HSE gives SnTiS2Se2 [C2] a computed direct band gap of 2.422 eV.
SCAN predicts that rhombohedral S1 Te4 Zn5 [R3m] has a computed direct band gap of 0.820 eV.